chalcopyrite MgSnAs2 (I-42d) by r²SCAN → highest hole effective mass in any crystal direction 0.56 m0, energy separation to the next band at the valence band maximum 0.09 eV, minimum splitting between the top two valence bands near the VBM 0.02 eV, splitting between the spin-up and spin-down valence band maxima 0.00 eV